| Crystal | System | Method | Remark | Isotropic C-13 hyperfine coupling of the atom with the most spin (charge state -3) [MHz] |
|---|---|---|---|---|
| a Si vacancy near the interface of nitrided SiO2 on the polar faces of 4H-SiC | 6.4 Å into the 4H-SiC from interface 2, the C face, (000-1), of 4H-SiC against nitrided SiO2, at a site bonded to 4 C | HSE06 | one site in one model; this method missed its lab check | 117.8 |